Simulation summary

[HSE06 on r2SCAN geometries] amorphous InGaZnO_x (In/Ga/Zn molar ratio 1/3/6), Ga atom (bonded to 4 O; 3.23 Å from the defect) at an O vacancy (charge 0; the missing O was bonded to 1 Ga and 3 Zn; nearest metals Zn at 2.1 Å, Zn at 2.1 Å, Zn at 2.5 Å, Ga at 2.6 Å and Ga at 3.1 Å) (remark: such values missed their lab check; a learned potential made the glass): ⁷¹Ga quadrupole coupling constant (C_Q) = 15.1 MHz